First-principles data

formula & symmetry & theory & remark & formation enthalpy [eV atom⁻¹] \\
\hline
Cu$_{2}$NiO$_{2}$ & No. 164 & RPA@r2SCAN & - & -0.55 \\
Na$_{2}$Ni$_{2}$PdSe$_{4}$ & No. 12 & PBEsol & - & -0.54 \\
LaHS2 & P21/m & BLYP & - & -1.60 \\
ErPPt & No. 216 & r²SCAN & doubtful: the run may have ended in a false, metastable or unconverged electronic or spin state & -0.90 \\
AuGaSe$_{2}$ & No. 84 & PET-OMat-S (machine-learned potential) & - & -0.41 \\
Al$_{6}$AsP$_{5}$ & No. 21 & MS2 & doubtful: it includes the strain energy of another functional's geometry & -0.74 \\
BCrV & No. 46 & PBEsol & - & -0.52 \\
AgZrZn2 & Amm2 & PBEsol & - & -0.15 \\